Computed values

compound	system	method	remark	result
gaseous ZnO⁺	doublet, cation of: zinc monoxide	ωB97X-D3(BJ)	-	zero-point energy 0.041 eV; harmonic wavenumber 655 cm-1
gaseous AlH2(hmds)⁺	doublet, cation of: (bis(trimethylsilyl)amido)dihydridoaluminium	ωB97X-D3(BJ)	-	zero-point energy 6.617 eV
gaseous OsS3⁺	doublet, cation of: osmium trisulfide	ωB97X-D3(BJ)	-	zero-point energy 0.141 eV
gaseous PtCl	name: platinum monochloride	ωB97X-D3(BJ)	-	zero-point energy 0.024 eV; harmonic wavenumber 392 cm-1
gaseous Sc(SH)2⁺	singlet, cation of: bis(sulfanyl)scandium	ωB97X-D3(BJ)	-	zero-point energy 0.472 eV; lowest harmonic wavenumber 106 cm-1; highest harmonic wavenumber 2697 cm-1
gaseous ZnEtBr	name: bromo(ethyl)zinc	ωB97X-D3(BJ)	-	zero-point energy 1.797 eV
gaseous Co(O)H2⁺	triplet, rearranged, cation of: dihydridooxocobalt	ωB97X-D3(BJ)	-	zero-point energy 0.652 eV
gaseous HfCp(NH2)3⁺	doublet, cation of: triamido(cyclopentadienyl)hafnium	ωB97X-D3(BJ)	-	zero-point energy 4.331 eV
gaseous MoCp(NH2)	name: amido(cyclopentadienyl)molybdenum	ωB97X-D3(BJ)	-	zero-point energy 2.942 eV
gaseous ScEtCl2⁻	doublet, rearranged, anion of: dichloro(ethyl)scandium	ωB97X-D3(BJ)	-	zero-point energy 1.745 eV
gaseous InMe3(py)⁺	doublet, cation of: trimethyl(pyridine)indium	ωB97X-D3(BJ)	-	zero-point energy 5.358 eV
gaseous RuCl(OH)⁺	quartet, cation of: chloro(hydroxo)ruthenium	ωB97X-D3(BJ)	-	zero-point energy 0.377 eV
gaseous POBr⁻	doublet, anion of: bromooxophosphorus	ωB97X-D3(BJ)	-	zero-point energy 0.103 eV
gaseous B(SMe)3⁺	doublet, cation of: tris(methanethiolato)borane	ωB97X-D3(BJ)	-	zero-point energy 3.315 eV
gaseous Sn(CH2tBu)Cl3⁻	doublet, anion of: trichloro(neopentyl)tin	ωB97X-D3(BJ)	-	zero-point energy 4.156 eV
gaseous Al2Me6	name: trimethylaluminium dimer	ωB97X-D3(BJ)	-	zero-point energy 5.921 eV
gaseous Ta(NtBu)(NEtMe)⁺	doublet, rearranged, cation of: (tert-butylimido)(ethylmethylamido)tantalum	ωB97X-D3(BJ)	-	zero-point energy 6.511 eV
gaseous TaO2(OH)⁻	doublet, anion of: hydroxodioxotantalum	ωB97X-D3(BJ)	-	zero-point energy 0.490 eV; lowest harmonic wavenumber 141 cm-1; highest harmonic wavenumber 3934 cm-1
gaseous Si(CF3)Cl2⁻	singlet, anion of: dichloro(trifluoromethyl)silicon	ωB97X-D3(BJ)	-	zero-point energy 0.454 eV; lowest harmonic wavenumber 55 cm-1; highest harmonic wavenumber 1199 cm-1
gaseous Si5H12⁻	doublet, anion of: neopentasilane	ωB97X-D3(BJ)	-	zero-point energy 2.674 eV
gaseous Zn(NHMe)2⁺	doublet, cation of: bis(methylamido)zinc	ωB97X-D3(BJ)	-	zero-point energy 2.901 eV
gaseous Co(OH)2⁻	triplet, anion of: dihydroxocobalt	ωB97X-D3(BJ)	-	zero-point energy 0.658 eV; lowest harmonic wavenumber 152 cm-1; highest harmonic wavenumber 3854 cm-1
gaseous SbF5⁺	doublet, cation of: antimony pentafluoride	ωB97X-D3(BJ)	-	zero-point energy 0.271 eV; lowest harmonic wavenumber 44 cm-1; highest harmonic wavenumber 790 cm-1
gaseous Ta(NMe2)4⁻	singlet, anion of: tetrakis(dimethylamido)tantalum	ωB97X-D3(BJ)	the ion is at best metastable	zero-point energy 8.892 eV